Q: What does r2SCAN+rVV10 give for amorphous Ag10Ge23S30Te37 (remark: a learned potential made the glass)?
A: The ρ is 4.866 g/cm³, the Young's modulus E is 24.6 GPa, the CN_avg is 2.97, the mean bond length ⟨d⟩ is 2.552 angstrom and the energy of formation from the elements is -0.0705 eV atom⁻¹.